Q: What does PBEsol+DMFT give for PdFe$_5$Pt (Cm)?
A: The largest lasting moment of a d shell in the paramagnet is 2.385 μB and the largest instantaneous moment of a d shell is 2.673 μB.